Computed values

F at the Ir(111)/TaN(0001) coincidence interface with Ta-terminated WC-type TaN, one solute atom per 1.02 nm², matched at 16:13 surface cells, rotated by 13.9°, TaN strained by 2.7% and 2.7%
functional: RPBE
remark: the same calculation in r2SCAN missed its lab check; an idealized interface, with no sites tried inside the TaN; the conductor would break within itself first
ΔW_sep per solute atom (Rice-Wang), solute on the Ir fracture surface, negative for embrittlement: -0.51 eV

AlN, nitrogen-site vacancy, charge -2, spin 1/2, about Cs symmetry, nucleus: Al with 3 N at 1.95 to 1.96 Å, 2.69 Å from the atom with the most spin, mean of 2 alike
functional: PBEsol on HSE06 geometries
remark: the isotropic part lacks core polarization
isotropic hyperfine parameter a for ²⁷Al: 317 MHz
axial hyperfine coupling constant b of ²⁷Al with A∥ = a + 2b: 17.2 MHz